First-principles data

the gas-phase dissociative electron attachment e⁻ + PH2(NEtMe) → PH(NEtMe) + H⁻ by r2SCAN-D4//ωB97X-D3(BJ) (remark: not checked against measurements) → 0 K thermochemical threshold energy 2.29 eV
the gas-phase dissociative electron attachment e⁻ + Ge(NHMe)(NEtMe) → Ge(NHMe)⁻ + NEtMe by PBE0-D3(BJ)//ωB97X-D3(BJ) (remark: not checked against measurements; a ground state's spin is unsure) → 0 K thermochemical threshold energy 2.61 eV
the gas-phase ion-pair formation e⁻ + SnI → Sn⁺ + I⁻ + e⁻ by r2SCAN-D4//ωB97X-D3(BJ) (remark: not checked against measurements) → 0 K thermochemical threshold energy 7.11 eV
gas-phase ion-pair formation e⁻ + AlBr3(thf) → AlBr3⁻ + THF⁺ + e⁻, thf: tetrahydrofuran by ωB97M-V//ωB97X-D3(BJ) (remark: not checked against measurements) → 0 K thermochemical threshold energy 9.36 eV
formation of the loosely bound complex SnCl₃(NH₃)⁻ and a free Cl atom by DEA to SnCl₄(NH₃) in the gas phase by PBE0-D3(BJ)//ωB97X-D3(BJ) (remark: not checked against measurements) → 0 K thermochemical threshold energy -0.17 eV
gas-phase ion-pair formation e⁻ + SnMe(OH) → Sn(OH)⁺ + CH3⁻ + e⁻ by ωB97M-V//ωB97X-D3(BJ) (remark: not checked against measurements) → 0 K thermochemical threshold energy 9.09 eV
CClBr⁻ + H dissociation channel of electron attachment to an isolated CHClBr molecule by PBE0-D3(BJ)//ωB97X-D3(BJ) (remark: not checked against measurements) → 0 K thermochemical threshold energy 1.94 eV
reaction AlH₂(AsH₃)(g) + e⁻ → AlH(AsH₃)(g) + H⁻(g) by B2GP-PLYP-D3(BJ)//ωB97X-D3(BJ) (remark: not checked against measurements) → 0 K thermochemical threshold energy 1.78 eV
ion-pair process e⁻ + AlH₂(PH₃) → [AlH₂]⁻ + [PH₃]⁺ + e⁻ (gas phase) by B2GP-PLYP-D3(BJ)//ωB97X-D3(BJ) (remark: not checked against measurements) → 0 K thermochemical threshold energy 9.33 eV
the gas-phase dissociative ionization e⁻ + BH(NEtMe) → BH + NEtMe⁺ (rearranged) + 2 e⁻ by r2SCAN-D4//ωB97X-D3(BJ) (remark: not checked against measurements) → 0 K thermochemical threshold energy 10.28 eV
gas-phase dissociative ionization e⁻ + Ta(NtBu)H3 → Ta(NtBu)H2⁺ + H + 2 e⁻ by r2SCAN-D4//ωB97X-D3(BJ) (remark: not checked against measurements) → 0 K thermochemical threshold energy 10.31 eV
GeH₂(GeH₃)⁻ + H dissociation channel of electron attachment to an isolated Ge₂H₆ molecule by PBE0-D3(BJ)//ωB97X-D3(BJ) (remark: not checked against measurements) → 0 K thermochemical threshold energy 1.33 eV
polar dissociation of an isolated CHFClI molecule to CHFCl⁺ and I⁻ by electron impact by r2SCAN-D4//ωB97X-D3(BJ) (remark: not checked against measurements) → 0 K thermochemical threshold energy 7.45 eV
the gas-phase dissociative electron attachment e⁻ + RuI2(CO) → RuI2⁻ + CO by PBE0-D3(BJ)//ωB97X-D3(BJ) (remark: not checked against measurements) → 0 K thermochemical threshold energy -1.07 eV
the gas-phase dissociative ionization e⁻ + SnMe3(acac) → SnMe3⁺ + acac + 2 e⁻, acac: acetylacetonato by B2GP-PLYP-D3(BJ)//ωB97X-D3(BJ) (remark: not checked against measurements) → 0 K thermochemical threshold energy 9.67 eV
gas-phase dissociative electron attachment e⁻ + NiMe → Ni + CH3⁻ by ωB97M-V//ωB97X-D3(BJ) (remark: not checked against measurements; the double hybrid and the other functionals disagree) → 0 K thermochemical threshold energy 2.57 eV